## AuBa2O2Br [#166]
DFT-PBEsol results
minimum optical phonon frequency ω_min at the Γ point (imaginary modes negative): 42.06 cm⁻¹
mean electronic dielectric constant ε∞: 3.930
isotropic average of the lattice thermal conductivity tensor at room temperature: 2.576 W/(m·K)
lattice thermal conductivity perpendicular to the c axis at room temperature: 2.754 W/(m·K)
lattice thermal conductivity in the c direction at room temperature: 2.221 W/(m·K)
isotropic average of the lattice thermal conductivity tensor at room temperature in the absence of isotopic disorder: 2.585 W/(m·K)

## Cu2MgTe2 [#166]
DFT-r2SCAN results
minimum optical phonon frequency ω_min at the Γ point (imaginary modes negative): 34.71 cm⁻¹

## Sc2AsTe [#194], -3% equibiaxial strain in (0001)
DFT-HSE06 results
minimum optical phonon frequency ω_min at the Γ point (imaginary modes negative): 84.77 cm⁻¹

## SnOsVLi [#216]
DFT-PBEsol results
minimum optical phonon frequency ω_min at the Γ point (imaginary modes negative): 180.2 cm⁻¹
isotropic average of the lattice thermal conductivity tensor at room temperature: 10.98 W/(m·K)
isotropic average of the lattice thermal conductivity tensor at room temperature in the absence of isotopic disorder: 11.20 W/(m·K)

## Sr6ZrO8 [Fm-3m], at 8 GPa
DFT-r2SCAN results
minimum optical phonon frequency ω_min at the Γ point (imaginary modes negative): 74.80 cm⁻¹
isotropic average of the lattice thermal conductivity tensor at room temperature: 8.651 W/(m·K)
isotropic average of the lattice thermal conductivity tensor at room temperature in the absence of isotopic disorder: 8.691 W/(m·K)

## C11b PdTi2
EAM (force field) results
minimum optical phonon frequency ω_min at the Γ point (imaginary modes negative): 184.4 cm⁻¹

## TiO2 [C2/m], on the lattice of HfO2
PET-OMat-S (machine-learned potential) results
minimum optical phonon frequency ω_min at the Γ point (imaginary modes negative): -282.0 cm⁻¹

## CoCuAl2 [Cmme]
DFT-PBEsol results
minimum optical phonon frequency ω_min at the Γ point (imaginary modes negative): 108.9 cm⁻¹